First-principles data

Cs₂TiTe₃ (space group Cmcm, no. 63) / r2SCAN+SOC / energy separation of the spin-split valence bands: 0.00 meV / spin-splitting parameter α of the valence band: 0.00 eV Å / conduction-electron spin splitting: 0.00 meV / k-linear conduction-band spin-splitting coefficient: 0.00 eV Å
C₁₈H₃₀N₄S₂ (space group P-1, no. 2) / r2SCAN+SOC / energy separation of the spin-split valence bands: 0.00 meV / spin-splitting parameter α of the valence band: 0.00 eV Å / conduction-electron spin splitting: 0.00 meV / k-linear conduction-band spin-splitting coefficient: 0.00 eV Å
C₃H₇ClN₈ (space group P-1, no. 2) / r2SCAN+SOC / energy separation of the spin-split valence bands: 0.00 meV / spin-splitting parameter α of the valence band: 0.00 eV Å / conduction-electron spin splitting: 0.00 meV / k-linear conduction-band spin-splitting coefficient: 0.00 eV Å
Ge₂OF₄ (space group Cc, no. 9) / r2SCAN+SOC / energy separation of the spin-split valence bands: 0.00 meV / conduction-electron spin splitting: 1 meV
boron monoselenide (space group R-3m, no. 166) / r2SCAN+SOC / energy separation of the spin-split valence bands: 0.00 meV / spin-splitting parameter α of the valence band: 0.00 eV Å / conduction-electron spin splitting: 0.00 meV / k-linear conduction-band spin-splitting coefficient: 0.00 eV Å
CaMg₃O₄ (space group Cmmm, no. 65) / r2SCAN+SOC / energy separation of the spin-split valence bands: 0.00 meV / spin-splitting parameter α of the valence band: 0.00 eV Å / conduction-electron spin splitting: 0.00 meV / k-linear conduction-band spin-splitting coefficient: 0.00 eV Å
Ba₈Te₄Se₃S (space group R-3m, no. 166) / r2SCAN+SOC / energy separation of the spin-split valence bands: 0.00 meV / spin-splitting parameter α of the valence band: 0.00 eV Å / conduction-electron spin splitting: 0.00 meV / k-linear conduction-band spin-splitting coefficient: 0.00 eV Å
C₁₁H₁₁ClN₂O₆S (space group P-1, no. 2) / r2SCAN+SOC / energy separation of the spin-split valence bands: 0.00 meV / spin-splitting parameter α of the valence band: 0.00 eV Å / conduction-electron spin splitting: 0.00 meV / k-linear conduction-band spin-splitting coefficient: 0.00 eV Å
LiAuGa₂S₄ (space group I-4, no. 82) / r2SCAN+SOC / energy separation of the spin-split valence bands: 73 meV / conduction-electron spin splitting: 0.00 meV / k-linear conduction-band spin-splitting coefficient: 0.13 eV Å
Hf(SeO₄)₂ (space group P-3m1, no. 164) / r2SCAN+SOC / energy separation of the spin-split valence bands: 0.00 meV / spin-splitting parameter α of the valence band: 0.00 eV Å / conduction-electron spin splitting: 0.00 meV / k-linear conduction-band spin-splitting coefficient: 0.00 eV Å
BaSbO3 (space group C2/m) / r2SCAN+SOC / energy separation of the spin-split valence bands: 0.00 meV / spin-splitting parameter α of the valence band: 0.00 eV Å / conduction-electron spin splitting: 0.00 meV / k-linear conduction-band spin-splitting coefficient: 0.00 eV Å
C20H11ClN2O3 (space group P-1) / r2SCAN+SOC / energy separation of the spin-split valence bands: 0.00 meV / spin-splitting parameter α of the valence band: 0.00 eV Å / conduction-electron spin splitting: 0.00 meV / k-linear conduction-band spin-splitting coefficient: 0.00 eV Å